Calculations on the reaction MoO2Cl2* + B* → MoO2Cl* + BCl* on Mo(110) precovered with 23.2 B per nm² (1.12 nm² cell) with harmonic transition-state theory on optB88-vdW//rev-vdW-DF2 (remark: the same calculation in rev-vdW-DF2 missed its lab check on clean surfaces' barriers; the barrier may be far too high, as the path may not begin at the reactant's lowest pose; may be too fast, as any rise to the separated fragments isn't counted) yield a log10 of the forward rate constant in s⁻¹ (200 °C, per site at unit coverages) of 0.7, a log10 of the forward rate constant in s⁻¹ (300 °C, per site at unit coverages) of 2.7 and a log10 of the forward rate constant in s⁻¹ (400 °C, per site at unit coverages) of 4.2.
With harmonic transition-state theory on r2SCAN+rVV10//rev-vdW-DF2, we obtain for the decomposition of *Ir(CH2CHCH2)3 to *Ir(CH2CHCH2)2 and *CH2CHCH2 on CO-modified Ir(111) (CO coverage 5.6 nm⁻²) (1.61 nm² cell) (remark: the same calculation in rev-vdW-DF2 missed its lab check on clean surfaces' barriers; the barrier may be too high, as the path starts above the reactants' lowest state; no saddle was found on the path; may be too fast, as any rise to the separated fragments isn't counted) a log10 of the forward rate constant in s⁻¹ (200 °C) of 8.2, a log10 of the forward rate constant in s⁻¹ (300 °C) of 9.2 and a log10 of the forward rate constant in s⁻¹ (400 °C) of 10.0.
With harmonic transition-state theory on r2SCAN+rVV10//rev-vdW-DF2, we obtain for the elementary step CHCHCCH* + * → CHCCHC* + H* on Rh(100) (remark: the same calculation in rev-vdW-DF2 missed its lab check on barriers) a log10 of the forward rate constant in s⁻¹ (200 °C) of 7.2, a log10 of the forward rate constant in s⁻¹ (300 °C) of 8.3, a log10 of the forward rate constant in s⁻¹ (400 °C) of 9.1 and a log10 of the backward rate constant in s⁻¹ (300 °C, per site at unit coverages) of 7.0.